Calculated properties

RhCl2/RhAl(110) adsorption system (Al/Rh-terminated, 7.9 CH/nm² preadsorbed), 1.01 nm² cell | RPBE//rev-vdW-DF2 (remark: the same calculation in rev-vdW-DF2 missed its lab check on clean surfaces; the surface itself rearranges; the search may have missed a lower arrangement of the layer) | formation energy referenced to solid Rh and gas-phase HCl and H2: -2.31 eV | change in adsorption energy relative to the clean surface (positive = weaker binding): -1.35 eV
2H-WS2 (P63/mmc), Nb on W's site next to interstitial H, 2H polytype, at the measured lattice, charge 0 | r²SCAN (remark: such values missed their lab check, which had only other elements) | S 2p binding-energy shift from the defect-free crystal in the initial-state approximation (average of 4 atoms 2.3 Å from the defect center): -0.18 eV | W 4f binding-energy shift from the defect-free crystal in the initial-state approximation (average of 2 atoms 2.4 Å from the defect center): 0.33 eV | sulfur 2p initial-state chemical shift in binding energy, referenced to the perfect lattice and averaged over the 2 atoms in the lower-valued of 2 distinct sets lying 3.2 Å from the centre of the defect: -0.27 eV | mean S 2p BE shift vs. defect-free bulk in the initial-state approximation (2 atoms 3.2 Å from the defect centre, higher-valued of 2 groups at this distance): 0.14 eV | W 4f binding-energy shift from the defect-free crystal in the initial-state approximation (average of 2 atoms 3.3 Å from the defect center): -0.05 eV | W 4f binding-energy shift from the defect-free crystal in the initial-state approximation (average of 2 atoms 4.0 Å from the defect center): -0.11 eV
amorphous Ga-Zn oxide (Ga:Zn = 2:1), Ga atom (bonded to 4 O; 3.94 Å from the defect) at an O vacancy (charge 0; the missing O was bonded to 2 Ga and 1 Zn; nearest metals Zn at 1.3 Å, Ga at 1.6 Å, Ga at 2.8 Å, Ga at 3.2 Å and Ga at 3.5 Å) | r²SCAN (remark: such values missed their lab check; a learned potential made the glass; includes a lasting rearrangement of the glass) | C_Q (e²qQ/h) of ⁷¹Ga: -22.7 MHz | EFG asymmetry parameter η: 0.45
gas-phase ligand exchange between Ta(CH3)F4 and Al(CH3)3 to form Ta(CH3)2F3 and Al(CH3)2F | PBE0-D3(BJ)//ωB97X-D3(BJ) (remark: not checked against measurements) | ΔH_rxn at 298 K: -19.9 kJ mol⁻¹
bulk GaSb (F-43m) in which 1.56% of the antimony sites are occupied by tellurium (impurity density 2.7×10²⁰ cm⁻³), periodic array of neutral dopants, at the undoped r2SCAN+rVV10 lattice, no spin-orbit coupling | LAK on r2SCAN geometries (remark: the same calculation in HSE06 missed its lab check) | calculated band-gap change ΔE_g for jellium electron doping of the pure host to the same carrier concentration: -0.003 eV
gaseous NF3, name: nitrogen trifluoride | binary-encounter-Bethe (BEB) theory on Hartree-Fock orbitals with an ωB97M-V threshold (remark: this method missed its lab check) | peak electron-impact total ionization cross section (TICS): 4.43 Å²
β-Si3N4(0001) (OH: 6.0 nm⁻², NH: 6.0 nm⁻²), gain peak (mostly the N-H stretch of hydrogen-bonded NH bonded to two Si) in the infrared difference spectrum (after less before, reacting groups only, field normal to the surface, 20 cm-1 line width) of the step O-H* + Hf(NMe2)4 → O-Hf(NMe2)3* + HNMe2, 1.5 nm² cell | r2SCAN+rVV10 (remark: not checked against measurements; the product may have lower forms) | ΔI_IR gained per cell (equal-height single line): 53 km/mol
amorphous In-Zn oxide (In:Zn = 1:1), Zn atom (bonded to 4 O; 3.94 Å from the defect) at an O vacancy (charge +2; the missing O was bonded to 1 In and 3 Zn; nearest metals In at 1.9 Å, Zn at 2.2 Å, Zn at 2.6 Å, Zn at 3.0 Å and Zn at 3.3 Å) | LAK on r2SCAN geometries (remark: such values missed their lab check; a learned potential made the glass; includes a lasting rearrangement of the glass; the sign means little, as η is near 1) | electric quadrupole interaction constant C_Q(⁶⁷Zn): 18.2 MHz
monoclinic ZrO2, (C(O)–Y(Zr)) defect complex, charge 0, spin 1/2, on the O site with 3 Zr at a mean 2.09 Å, about C1 symmetry, nucleus: O with 3 Zr at 2.07 to 2.10 Å, 2.77 Å from the atom with the most spin | HSE06 | a_iso(¹⁷O): -12.8 MHz | axial component of the ¹⁷O hyperfine tensor, (A∥ − A_iso)/2: -4.27 MHz | ¹⁷O NQCC: -0.88 MHz | EFG asymmetry parameter η: 0.50 | net spin within the atom's Voronoi cell: 0.028 electrons | s-orbital spin population in the atom's PAW sphere: 0.002 electrons
HfZrO4 (Pc), Ga on Hf's site next to Ta on Hf's site, polar orthorhombic phase, Hf and Zr in alternate (001) planes, charge 0, atom: Ga with 6 O at 1.94 to 2.26 Å, part of the defect | r2SCAN ΔSCF (remark: such values missed their lab check, which had only other elements) | Ga 2p core-level shift with respect to Ga_Hf in the -1 charge state: 0.07 eV | Ga 2p initial-state CLS vs. Ga_Hf (q = -1): 0.07 eV | final-state screening term in ΔE_B(Ga 2p) relative to Ga_Hf(q = -1): 0.00 eV
interstitial H in amorphous In-Sc oxide (In:Sc = 5:1), mean over sites, Fermi level at the conduction band minimum, against ½H2 | DD-PBE0 (remark: a learned potential made the glass; not checked against measurements; some of its traps are shallow in r2SCAN, and may ionise in a larger cell) | E_f (q = -1): 0.41 eV
zinc-blende-structure ZnS(110), clean, etch step *SH + *SH → *S + H2S(g) (H2S forming from SH and a neighbouring SH; once the site has reacted with 2 HBr), 1.22 nm² cell | transition-state theory on rev-vdW-DF2//r2SCAN+rVV10 (remark: not checked against measurements; the initial surface may have a lower form) | lg(k/s⁻¹) for passage over the barrier at 25 °C: -4.4 | lg(k/s⁻¹) for passage over the barrier at 250 °C: 3.2 | lg(k/s⁻¹) for passage over the barrier at 600 °C: 7.2
cubic GaAs, Au(i) center, net spin 1 μB at charge 0 and 0 μB at charge -1, in a metastable form at charge -1 | HSE06 (remark: one charge is never the lowest (negative U); other motions may carry the capture; such barriers missed their lab check, and real ones can be far lower) | E_b (Marcus), hole capture, q = -1: 0.38 eV
clean Cu(111) surface, C atom (in C11H10Co2O5; bonded to 2 C and 2 Co) of the adsorbed product of the step CCTBA → CO* + C11H10Co2O5* (CCTBA dissociates at its Co-C bond), coverage 1.14 per nm² | RPBE ΔSCF on r2SCAN+rVV10 geometries (remark: its lab check passed, but had no case like this; the product may have lower forms) | E_B(C 1s) (E_F = 0, calibrated to one experimental line): 283.94 eV
IrAl (Pm-3m), Re diffusion via vacancies, on Al's site, paired with a vacancy of Al | r²SCAN (remark: this method missed its lab check; the ideal crystal is unstable in this method; an upper bound) | activation energy for diffusion with a frozen-in vacancy concentration: 2.79 eV
4H-SiC (P63mc), (As(Si)–B(C)) defect complex, 4H polytype, charge +1, spin 1/2, on the quasi-cubic site of C and the quasi-cubic site of Si, about C1 symmetry, nucleus: B with 3 Si at 1.93 to 2.00 Å and 1 As at 1.94 Å, part of the defect and with the most spin | r2SCAN on HSE06 geometries (remark: probably depends on the cell's size) | boron-11 quadrupole coupling constant (QCC): -1.42 MHz | net spin within the atom's Voronoi cell: 0.246 electrons
interstitial C near the interface of SiO2 on the polar faces of 4H-SiC (model 3), 4.8 Å into the amorphous SiO2 from interface 1, the Si face, (0001), of 4H-SiC against SiO2, bonded to 1 O + 1 Si at charge +2, bonded to 1 O + 2 Si at charge -2 | HISS (remark: one site in one model; one charge is only metastable; includes a wider rearrangement of the stack; not converged with the cell's size; its depth differs with its charge; the same calculation in HSE06 missed its lab check) | -1/-2 CTL referenced to the 4H-SiC VBM: 4.70 eV
NH3(ad) → NH2(ad) + H(ad) on Cp/Ir(211) (Cp precoverage 1.6 × 10¹⁴ cm⁻²), 1.82 nm² cell | rev-vdW-DF2 (remark: this method missed its lab check on clean surfaces' barriers; the clean surface's cell may differ in width) | transition-state destabilization relative to the clean surface, both energies referenced to the gas (positive = less stable): 0.34 eV
monoclinic HfO2 (P21/c), (V(Hf)–V(O)) defect complex, on the O site with 3 Hf neighbours at a mean 2.08 Å, net spin 0 μB at charge -2 and 1 μB at charge -3, in a metastable form at charge -3 | HSE06 (remark: such energies were too low in their lab check) | E_opt (vertical), electron photoionization to the conduction band from charge -3: 1.92 eV
cubic diamond (C), (O(C)–Sn(C)) defect complex, charge -1, spin 1/2, about C1 symmetry, nucleus: C with 3 C at 1.48 to 1.54 Å and 1 Sn at 2.22 Å, 2.97 Å from the atom with the most spin | PBEsol on HSE06 geometries | ¹³C isotropic hyperfine parameter a_iso: 33.6 MHz | axial component b of the carbon-13 hyperfine tensor (A∥ = a + 2b): 7.33 MHz | net spin within the atom's Voronoi cell: 0.062 electrons
[AsO(C2H4NO2)2(OH)2]⁻ dissolved in water, trigonal bipyramidal, singlet, ligand bound by 2 amine N; ligand, in any protonation state: glycinate | B3LYP-D4/C-PCM with no outer waters | As–N coordination bond length for the ligand's amine group: 2.088 Å | As–oxo bond length: 1.657 Å | bond length R(As–OH): 1.745 Å
amorphous indium gallium zinc oxide with an atomic ratio of In:Ga:Zn = 3:1:1, In atom (bonded to 5 O; 3.35 Å from the defect) at interstitial H (charge -1; as H on metal; nearest metals In at 1.9 Å, In at 2.0 Å, Zn at 2.7 Å, Ga at 2.9 Å and In at 3.4 Å) | r²SCAN (remark: not checked against measurements; a learned potential made the glass; usually not the lowest form at this charge; without the cell's charged background, about 0.2 eV higher per unit of positive charge; with the core hole its sign may differ) | ΔE_B(In 1s, initial state) with respect to the pristine-film In average: 0.16 eV | initial-state ΔBE(In 1s) vs. the same atom without the defect: -0.12 eV
rhombohedral perovskite LaAlO3, Co(Al) center, net spin 2 μB at charge 0 and 3 μB at charge -1, in a metastable form at charge 0 | HISS + one-dimensional multiphonon theory with HSE06 coupling (remark: a lower electronic state was found; from an extrapolated curve; other routes probably dominate; such values missed their lab check badly, and real capture can be far faster) | direct NMP hole capture cross section, 300 K, charge state -1: 2.6e-17 cm²
an intermediate of the gas-phase reaction Ru(C2H5)Cp(CO)2 + SiH3OH → Ru(OSiH3)Cp(CO)2 + C2H6, singlet, in which the incoming O or N is bound to a CO's carbon; second reactant: a molecular model of a lone silanol, in its smallest model; surface modeled: silica | ωB97M-V//ωB97X-D3(BJ) (remark: not checked against measurements) | relative enthalpy ΔH at 298 K (isolated reactants taken as zero): 53.7 kJ mol⁻¹